rev-vdW-DF2 gives the reaction CH3CH2I* → C2H5* + I* on Ru(0001) precovered with 5.9 Cl per nm² (1.02 nm² cell) a C-I bond length in the transition state (breaking bond) of 3.00 Å, a ν_imag of the transition state (magnitude, slab frozen) of 70 cm-1, a net Bader charge of the adsorbate at the transition state of 0.10 e and a change in forward activation energy on including zero-point energy of -0.07 eV.
rev-vdW-DF2 predicts that the elementary step CH3CH2I* → C2H5* + I* on CH2CHCHCH2-covered Mo(110) with 1.8 preadsorbed CH2CHCHCH2 per nm² (1.12 nm² cell) (remark: the layer has a lower arrangement that the search missed; the saddle is mainly another motion than the bond's breaking; further bonds break past the saddle) has a C-I bond length in the transition state (breaking bond) of 2.43 Å, a ν_imag of the transition state (magnitude, slab frozen) of 170 cm-1, a net Bader charge of the adsorbate at the transition state of -0.30 e and a change in forward activation energy on including zero-point energy of -0.04 eV.
rev-vdW-DF2 gives the reaction CH3CH2I* → C2H5* + I* on Rh(111) precovered with 9.9 CO per nm² (1.01 nm² cell) a C-I bond length in the transition state (breaking bond) of 3.04 Å, a ν_imag of the transition state (magnitude, slab frozen) of 47 cm-1, a net Bader charge of the adsorbate at the transition state of 0.48 e and a change in forward activation energy on including zero-point energy of -0.06 eV.